{"formula": "Y3AlSi3", "sg": "Cmcm", "xc": "r²SCAN", "volume-normalised absorption cross-section of a small spherical particle in water over 400–700 nm [μm²/μm³]": 13, "volume-normalised absorption cross-section of a small spherical particle in water over 700–1350 nm [μm²/μm³]": 5.0}
{"formula": "La2RhPt3Sn4", "sg": "P-4m2", "xc": "r²SCAN", "unscreened Drude plasma energy [eV]": 3.86, "lowest principal unscreened plasma frequency [eV]": 1.98, "lowest bulk plasmon energy [eV]": 12.46, "localized surface plasmon resonance quality factor −ε1/ε2 at 633 nm": 0.05, "solar absorptance αs (opaque) [%]": 44, "T_vis of a 10 nm film [%]": 32}
{"formula": "C14H42CdN4O16", "sg": "C2", "xc": "r2SCAN+rVV10", "dE_g/dP [meV/GPa]": 71.4, "computed band gap volume deformation potential [eV]": -1.31, "computed logarithmic volume derivative of the minimum direct bandgap [eV]": -1.15, "modulus of hydrostatic compression [GPa]": 18.3}
{"formula": "La2Zn4AlSi3", "sg": "P-4m2", "xc": "r²SCAN", "ε2 at 0.5 eV excluding the intraband (Drude) term": 43, "ε2 at 0.75 eV excluding the intraband (Drude) term": 44, "ε2 at 1 eV excluding the intraband (Drude) term": 39, "ε2 at 1.25 eV excluding the intraband (Drude) term": 32, "ε2 at 1.5 eV excluding the intraband (Drude) term": 25, "ε2 at 2 eV excluding the intraband (Drude) term": 24}
{"formula": "KPbVO5", "sg": "C2/c", "xc": "r²SCAN", "me*[001] [m0]": 0.55, "electron effective mass along b [m0]": 1.1, "effective mass of electrons normal to the (100) plane [m0]": 2.5}
{"formula": "TiW2Cr", "sg": "F-43m", "xc": "r²SCAN", "electron occupation of the 3d subshell per titanium atom": 2.9, "DOS-weighted average of E − EF over occupied Ti 3d states [eV]": -1.71, "electron occupation of the 5d subshell per tungsten atom": 5.0, "DOS-weighted average of E − EF over occupied W 5d states [eV]": -2.33, "electron occupation of the 3d subshell per chromium atom": 5.1, "DOS-weighted average of E − EF over occupied Cr 3d states [eV]": -1.72}
{"formula": "RbTl(SeH)2", "sg": "I4/m", "xc": "r2SCAN+rVV10", "avg. Bader vol. (Rb) [Å3]": 26.3, "avg. Bader vol. (Tl) [Å3]": 32.0, "avg. Bader vol. (H) [Å3]": 6.8, "avg. Bader vol. (Se) [Å3]": 33.7}
{"formula": "AuS2O6F2", "sg": "P-1", "xc": "r2SCAN+rVV10", "elastic tensor component C11 [GPa]": 50.6, "elastic tensor component C12 [GPa]": 6.5, "elastic tensor component C13 [GPa]": 11.5, "elastic tensor component C22 [GPa]": 21.1, "elastic tensor component C23 [GPa]": 12.0, "elastic tensor component C33 [GPa]": 25.3}